Simulation summary

With r2SCAN+rVV10, we obtain for Sn ad-cluster of 6 atoms on a freestanding MoS<sub>2</sub> sheet one layer thick, lacking one in 16 of its top S atoms (most favorable lying-down configuration) (remark: the flat form isn't level) a shortest Sn-Sn distance in the cluster of 2.96 angstrom, a shortest interatomic distance to S in the surface of 2.58 angstrom, a net Bader charge of the cluster of 1.55 e, a Hirshfeld-partitioned net spin moment on the supported cluster of 0.0 μB and a cluster/support interaction energy with the isolated cluster kept at its adsorbed geometry (positive for attraction) of 5.26 eV. Calculations on the aqueous cleavage of the B-N bond of B(NH2)2-NHB(NH2)2 (a cluster model of boron nitride) by acid hydrolysis with H3O⁺ (3 further explicit waters, etchant at 1 mol/L, associative path) with ωB97M-V/SMD//B3LYP-D4 (remark: this method missed its lab check) yield an electronic complexation energy (reactant complex minus separated reactants) of -89.8 kJ/mol, an electronic energy of the first transition state (B-O bond formation) relative to the separated reactants of -62.8 kJ/mol, a ΔE<sub>el</sub> (separated reactants → INT1 adduct) of -77.7 kJ/mol, a relative electronic energy of TS2 (H transfer, separated reactants as zero) of -64.1 kJ/mol, an E<sub>elec</sub> rel. to isolated reactants (2nd intermediate, adduct) of -108.9 kJ/mol and a relative electronic energy of TS3 (H transfer, separated reactants set to zero) of -98.1 kJ/mol. Calculations on a Pt<sub>Mg</sub> center in ordered Mg<sub>0.25</sub>Zn<sub>0.75</sub>Se (space group #215) (ordered compound, μ<sub>i</sub> set to the pure elements) with HSE06 hybrid DFT (remark: a hybrid suits this metal reservoir poorly; not checked against measurements) yield a defect formation energy at mid-gap of 3.80 eV, a stable charge state q at midgap E<sub>F</sub> of 0.00 e, an E<sub>form</sub> at the VBM (q = +1) of 2.99 eV, an E<sub>form</sub> at the VBM (q = 0) of 3.80 eV, an E<sub>form</sub> at the VBM (q = -1) of 5.58 eV and an E<sub>form</sub> at the VBM (q = -2) of 8.11 eV. With LAK on r2SCAN geometries, we obtain for Ge-doped AlAs (F-43m, 6.8×10²⁰ cm⁻³, 3.12% of As sites substituted) (neutral dopants in a periodic supercell, undoped r2SCAN lattice parameters, without SOC) (remark: not checked against measurements) a penetration of the Fermi level into the valence band of the impurity-free host with as many holes in a uniform negative background of 0.146 eV. With HSE06 on r2SCAN geometries, we obtain for an O atom (bonded to 1 In and 2 Ga; 3.96 Å from the defect) at an O vacancy holding one H (charge -1; as H on metal; the missing O was bonded to 1 In, 1 Ga and 2 Zn; nearest metals Zn at 1.8 Å, Zn at 1.9 Å, Ga at 2.1 Å, In at 2.4 Å and In at 3.4 Å) in In-Ga-Zn oxide (amorphous, 2:3:1 metal atomic ratio) (remark: such values missed their lab check; a learned potential made the glass; metals trap two of the electrons, and in HSE06 such forms are almost never as stable as charge +1) a ¹⁷O quadrupole coupling constant (C_Q) of 5.69 MHz. With r2SCAN+rVV10//rev-vdW-DF2, we obtain for the surface reaction Al(CH<sub>3</sub>)ClI* → Al(CH<sub>3</sub>)Cl* + I* over θ-CuAl<sub>2</sub>(101) (Al/Cu termination) (remark: this method puts whole depositions too far uphill) a ΔE<sub>rxn</sub> (species adsorbed separately) of -0.13 eV. With harmonic transition-state theory on optB88-vdW//rev-vdW-DF2, we obtain for CHCHCHCHCHCH* dissociation to CHCHCHCHCCH* + H* at the (110) surface of tungsten (remark: the same calculation in rev-vdW-DF2 missed its lab check on barriers) a log10(k<sub>f</sub>/s⁻¹) at 200 °C of 11.8, a log10(k<sub>f</sub>/s⁻¹) at 300 °C of 12.0, a log10(k<sub>f</sub>/s⁻¹) at 400 °C of 12.1 and a log10(k<sub>rev</sub>/s⁻¹) at 300 °C, per site at unit coverages of 3.4. Calculations on a wurtzite ZnO(0001) film sandwiched between N-terminated ZrN(111) electrodes under short-circuit conditions (8-cation-layer film, NaCl-type ZrN coherently strained to it, single domain, atomically abrupt interfaces, polarization pointing from layer 1 to the last layer) with r2SCAN+rVV10 (remark: not checked against measurements) yield a PDOS of cation plane 7 at the Fermi level of 0.0011 per eV per cation and a PDOS of cation plane 8 at the Fermi level of 0.011 per eV per cation.